When interstitial Cu in Pd3P2S8 in P-3m1 is calculated with r2SCAN+rVV10 with HSE06 band edges, the unpaired electrons (charge +1) is 0.00 and the unpaired electrons (charge 0) is 1.
When a neutral missing Cr atom in Cr₂Y₂C₃ in C2/m, no. 12 (Cr-rich limit) is calculated with r²SCAN, the formation energy is 2.5 eV.
When As on Si's site in alpha-quartz SiO2 in P3221 is calculated with HSE06, the zero phonon line (hole capture at charge 0) is 4.30 eV, the relaxation energy (hole capture at charge 0) is 2.64 eV, the mean phonon energy (hole capture at charge 0) is 67 meV, the lower bound on the Huang Rhys factor (hole capture at charge 0) is 39.6, the classical barrier to nonradiative capture (hole capture at charge 0) is 0.26 eV and the emission peak if radiative (hole capture at charge 0) is 1.67 eV.
We ran HSE06 on a missing Te atom in Ga₂TeSe₂ in I4₁md, no. 109 (remark: further charges may be stable) and found that its transition level above valence band (+2/0) is 0.28 eV, its transition level below conduction band (+2/0) is 2.24 eV, its transition level above valence band (0/-1) is 1.64 eV, its transition level below conduction band (0/-1) is 0.89 eV, its transition level above valence band (-1/-2) is 1.81 eV and its transition level below conduction band (-1/-2) is 0.72 eV.
When the (010) surface of HfZrO4 in Cmmm (ending in O over HfZrO2, from the bulk band edges) is calculated with r²SCAN, the ionization energy is 7.7 eV.
We ran r²SCAN on a random solid solution of Nb₀.₇₆₇V₀.₂₃₃B in Cmcm, no. 63 and found that its mixing energy is 44.2 meV/atom, its interaction parameter is 0.494 eV per shared site, its density is 7.15 g/cm³ and its volume above Vegard's law is 0.9 %.
We ran r2SCAN+rVV10 on Pt₂AsTe in R3m, no. 160 and found that its exfoliation energy is 45.8 meV/Å², its exfoliation energy is 147 meV/atom, its layer states at Fermi level is 0.45 per eV per atom, its layer step in vacuum level is 0.02 eV and its layer thickness between outermost nuclei is 3.74 Å.
When Mg on In's site in Cu2InAlTe4 in I-42m (in the growth that favours it most) is calculated with r2SCAN+rVV10 with HSE06 band edges, the formation energy with Fermi level in mid gap is 0.02 eV.
When the InPdLa (112̄1) surface in P6̄2m, no. 189 (terminated by a half layer of PdIn over La) is calculated with r²SCAN, the work function is 3.4 eV.
When the cubic Sn₂K₂O₃ (100) surface (terminated by O over Sn₄O₂ and, on the other side, terminated by K₄O₂ over O) is calculated with r²SCAN (remark: The ionisation energy lies outside the usual range, so it may be wrong), the mean surface energy is 0.53 J/m², the empty surface states below conduction bottom is 1.25 eV and the mean tensile surface stress averaged over directions is 0.0 N/m.
We ran r2SCAN with HSE06 band edges on an Al atom occupying a Zn lattice site in Zn₂MgN₂ in P3̄m1, no. 164 and found that its transition level above valence band (+1/0) is 1.45 eV and its transition level below conduction band (+1/0) is 0.00 eV.
We ran r²SCAN on the tetragonal Ruddlesden-Popper Hf₂Sr₃O₇ (101) surface in I4/mmm, no. 139 (terminated by a half layer of Sr over O, Sr and O) and found that its outer atoms move out from slab middle (Sr) is -0.40 Å.
When the complex formed by a C atom occupying a P lattice site and a Mg atom occupying an In lattice site in indium phosphide (InP) is calculated with HSE06, the metastable transition level above valence band (+1/0) is 0.40 eV and the metastable transition level below conduction band (+1/0) is 0.95 eV.
We ran r²SCAN on the ZnAg₂MgY₄ (0001) surface in R3̄m, no. 166 (terminated by a half layer of Mg over Y) and found that its tensile surface stress averaged over directions is 1.6 N/m.
We ran r²SCAN on the (010) surface of KNa2P3O9 in P-1 (ending in half a plane of O over K, half a plane of O and P, from the bulk band edges) and found that its ionization energy is 7.5 eV.
When an Er atom occupying a W lattice site in MoWS₄ in P6̄m2, no. 187 (under the most favorable growth conditions for the defect) is calculated with r2SCAN+rVV10 with HSE06 band edges (remark: further charges may be stable), the formation energy with Fermi level at valence band top (charge 0) is 4.15 eV and the formation energy with Fermi level at valence band top (charge -1) is 4.24 eV.
When the SnCaF₆ (110) surface in Fm3̄m, no. 225 (terminated by 2 F over CaSnF₂, from the bulk band edges) is calculated with HSE06, the ionization energy is 11.6 eV.
We ran r²SCAN on the ZrNiAl-type AlPdY (112̄1) surface (terminated by 2 Pd over 2 Y) and found that its work function is 3.5 eV.
We ran r²SCAN on the MgY₂Ge₂ (001) surface in P4/mbm, no. 127 (terminated by 2 Y over MgGe₂) and found that its work function is 3.5 eV.
When arsenic dissolved at low concentration in RhY₂Si₂ in C2/m, no. 12 is calculated with r²SCAN (remark: it replaces Si), the heat of solution at saturation is 0.92 eV and the change of volume is 0.8 Å³ per solute atom.
We ran r2SCAN+rVV10 on Pb2US4I in C2/m and found that its layer spacing in the crystal is 4.51 Å and its shortest contact between layers is 3.49 Å.
When La migration by the vacancy mechanism in cubic La2O3 in Ia-3 (charge: 3, path: the easiest) is calculated with HSE06 on a learned potential's paths, the migration barrier is 2.15 eV.
We ran RPA+ on HSE06's orbitals on Ga migration by the vacancy mechanism in Al2O3 (corundum, on Al's site, paired with a vacancy of Al, charge -3) (remark: this method missed its lab check) and found that its migration barrier (in all three dimensions) is 2.46 eV.
We ran HSE06 on the ZnHg₂S₃ (010) surface in Cmc2₁, no. 36 (terminated by S over Hg₂ZnS₂, from the bulk band edges) and found that its electron affinity is 5.1 eV.
When the GaFe₁₄Mn (001) surface in Cmmm, no. 65 (terminated by MnFe₂Ga over 2 Fe) is calculated with r²SCAN, the work function is 4.4 eV.
We ran HSE06 on a missing O atom in BaGaBO₃F₂ in P6₃/m, no. 176 (remark: further charges may be stable) and found that its transition level above valence band (+2/0) is 3.37 eV and its transition level below conduction band (+2/0) is 3.85 eV.
We ran r2SCAN+U on a (130)-oriented surface of magnesium ferrite (MgFe₂O₄) in Cmcm, no. 63 (terminated by O over Mg, from the bulk band edges) and found that its ionization energy is 5.4 eV.
We ran HSE06 on the complex formed by a Cl atom occupying a C lattice site and a missing Si atom in 4H-silicon carbide and found that its transition level above valence band (+2/+1) is 0.83 eV, its transition level below conduction band (+2/+1) is 2.31 eV, its transition level above valence band (+1/0) is 1.51 eV, its transition level below conduction band (+1/0) is 1.63 eV, its transition level above valence band (0/-1) is 1.91 eV and its transition level below conduction band (0/-1) is 1.23 eV.
We ran r²SCAN on the Nb₃ZrO₆ (213̄4) surface in R3̄, no. 148 (terminated by Zr0.5Nb0.5O2 (out of Nb3ZrO6) over Zr0.5Nb2.5O4 (out of Nb3ZrO6) and Nb3ZrO6, from the bulk band edges) and found that its electron affinity is 2.3 eV.
We ran r²SCAN on the In₄Mg₇Ba₃ (001) surface in C2/m, no. 12 (terminated by a half layer of Mg over Mg and Mg) and found that its outer atoms move out from slab middle (Mg) is -0.24 Å.
When a Hf atom occupying a Ga lattice site in gallium nitride (GaN) is calculated with HSE06, the net spin moment (charge +1) is 0 μB.
We ran r²SCAN on the (101) surface of DyZn2 in Imma (ending in Dy over Dy) and found that its work function is 2.9 eV.